MgZnO2 (R3m), neutral Mg-on-Zn antisite, 28-atom cell, from the pure elements
functional: PBEsol
formation energy E$_{f}$: -2.31 eV

tetragonal Ga$_{2}$AlP$_{3}$ (I$\bar{4}$m2, no. 119), neutral vacant P site (next to 4 Ga), 30-atom supercell, elemental reference states
functional: SevenNet-0 (machine-learned potential)
formation energy E$_{f}$: 2.55 eV

tetragonal Zn$_{2}$SiO$_{4}$ (I$\bar{4}$2d, no. 122), neutral vacant Si site, 28-atom supercell, elemental reference states
functional: PBE
remark: doubtful: it includes the strain energy of another functional's geometry
formation energy E$_{f}$: 13.53 eV

gray As, neutral He interstitial, 32-atom supercell, elemental reference states
functional: r2SCAN
remark: doubtful: it includes the strain energy of another functional's geometry
formation energy E$_{f}$: 1.54 eV

rhombohedral ordered In$_{0.5}$Al$_{0.5}$N (R$\bar{3}$m, no. 166), neutral In antisite on the Al site, 28-atom supercell, elemental reference states
functional: SevenNet-l3i5 (machine-learned potential)
formation energy E$_{f}$: 3.26 eV

rhombohedral SnSi$_{6}$Ge$_{7}$ (R3, no. 146), neutral vacant Si site (site 1 of 2), 28-atom supercell, elemental reference states
functional: PBEsol
formation energy E$_{f}$: 2.53 eV

hexagonal ordered Sn$_{0.25}$Ge$_{0.75}$ (P6$_{3}$mc, no. 186), neutral native Sn interstitial, Sn-rich limit, 32-atom supercell
functional: revPBE
remark: doubtful: it includes the strain energy of another functional's geometry
formation energy E$_{f}$: 2.95 eV

MgCdGe2As4 (I-4), neutral Cd interstitial, 32-atom cell, from the pure elements
functional: PBE
remark: doubtful
formation energy E$_{f}$: 1.78 eV

rhombohedral Ni$_{3}$ZnO$_{4}$ (R$\bar{3}$m, no. 166), neutral vacant O site (next to 4 Ni and 2 Zn), 32-atom supercell, elemental reference states
functional: PBEsol
formation energy E$_{f}$: 2.85 eV

zinc-blende InP (F-43m), neutral P vacancy, 32-atom cell, P-rich
functional: LDA
formation energy E$_{f}$: 2.76 eV

TiMo (Cmmm), neutral Ti vacancy, 32-atom cell, Mo-rich
functional: r2SCAN
remark: doubtful: it includes the strain energy of another functional's geometry
formation energy E$_{f}$: 2.22 eV

cubic Laves phase BiAu$_{2}$, neutral Bi antisite on the Au site, Bi-rich limit, 24-atom supercell
functional: r2SCAN
remark: doubtful
formation energy E$_{f}$: 1.48 eV

trigonal MoSnCdO$_{6}$ (P312, no. 149), neutral Li interstitial, 27-atom supercell, elemental reference states
functional: PW91
remark: doubtful: it includes the strain energy of another functional's geometry
formation energy E$_{f}$: -2.70 eV

Zr3Si3N8 (R3), neutral N vacancy (next to 3 Si), 28-atom cell, from the pure elements
functional: MACE-MPA-0 (machine-learned potential)
formation energy E$_{f}$: 3.28 eV

SrZrPd2Sb2 (R3m), neutral Zr-on-Sb antisite (3-fold site), 24-atom cell, from the pure elements
functional: r2SCAN
remark: doubtful: it includes the strain energy of another functional's geometry
formation energy E$_{f}$: 4.08 eV

Pb4SnSe4Te (Cm), neutral Te-on-Se antisite (site 3 of 4), 30-atom cell, from the pure elements
functional: PBEsol
formation energy E$_{f}$: 0.45 eV

A15 SnNb$_{3}$ (Pm$\bar{3}$n, no. 223), neutral Sn antisite on the Nb site, Nb-rich limit, 32-atom supercell
functional: PBEsol
formation energy E$_{f}$: 1.12 eV

hexagonal ordered Pd$_{3}$Zn$_{0.5}$Hg$_{0.5}$ (P$\bar{6}$m2, no. 187), neutral vacant Pd site (site 1 of 2), 24-atom supercell, elemental reference states
functional: LDA
formation energy E$_{f}$: 1.04 eV

monoclinic ordered Cd$_{0.2}$Zn$_{0.8}$Se (Cm, no. 8), neutral vacant Se site (site 3 of 5), 30-atom supercell, elemental reference states
functional: PBEsol+D3(BJ)
remark: doubtful: it includes the strain energy of another functional's geometry
formation energy E$_{f}$: 3.93 eV

orthorhombic GaIn$_{3}$P$_{2}$As$_{2}$ (Amm2, no. 38), neutral vacant As site (next to 4 In), 32-atom supercell, elemental reference states
functional: PET-OMat-S (machine-learned potential)
formation energy E$_{f}$: 1.75 eV

tetragonal SiC$_{7}$ (P$\bar{4}$2m, no. 111), neutral vacant Si site, 32-atom supercell at -1% equibiaxial strain parallel to (001), C-rich growth conditions
functional: PBE
formation energy E$_{f}$: 7.35 eV

Al$_{5}$CuS$_{8}$ thiospinel, neutral vacant Al site (6-fold site), 28-atom supercell, elemental reference states
functional: PET-OMat-S (machine-learned potential)
formation energy E$_{f}$: 4.93 eV

Sb2Te3 (Pnma), neutral Sb vacancy (6-fold site), 40-atom cell, Sb-rich
functional: PBE+D3(BJ)
formation energy E$_{f}$: 1.56 eV

W$_{4}$S$_{3}$O$_{5}$, neutral vacant O site (site 4 of 4) in a sheet, 36-atom supercell, elemental reference states
functional: r2SCAN
formation energy E$_{f}$: 4.55 eV